Formula & Functional & Mass per unit volume [g/cm^3] & Formation energy ΔEcp relative to the most competing phases [meV atom⁻¹] & Cohesive energy [eV/atom] & lab value \\
\hline
ferroelectric potassium dihydrogen phosphate & r²SCAN & 2.33 & -23 & 4.50 & KH2PO4 (I-42d): density 2.34 g/cm³ (single crystal, at 273 or 293 K) \\